DFT results

formula & symmetry & case & theory & remark & result \\
\hline
trigonal Ti$_6$AlSn & No. 164 & 2 + 2 superlattice & SevenNet-0 (machine-learned potential) & - & bulk modulus 110 GPa \\
monoclinic TaMoRhCu$_5$ & No. 8 & 2 + 2 superlattice & r2SCAN & - & energy of formation 0.14 eV per atom \\
cubic PtGeSe & No. 198 & - & r2SCAN & doubtful: two programs disagree under PBEsol & mean electron mass 0.26 electron masses \\
hexagonal ZrCuGa & No. 194 & - & r2SCAN & - & density 7.546 g/cm³; mean distance to the nearest neighbour 2.587 Å; lattice constant a 4.198 Å; lattice constant c 6.475 Å; mean distance from Zr to its 14 nearest neighbours 2.961 Å \\